First-principles data

With SevenNet-l3i5 (machine-learned potential), we obtain for a Pb dopant on a Ga site in Sn₂GaSb (I4̄2d) (substituted fraction x = 1/8) a ΔE_sub of 0.53 eV.
Calculations on FeRuP₂ (Pmc2₁) with PBEsol yield a bulk modulus of 235 GPa.